First-principles data

Task: estimate the r²SCAN result for one Ar atom captured by the Si monovacancy in Ti5Si3 [P63/mcm] (Ar at a site neighboring 8 Ti).
Answer: minimum Ar-Ti distance 2.44 Å and off-center displacement of Ar from the vacancy at the nearest ideal Si site 0.38 Å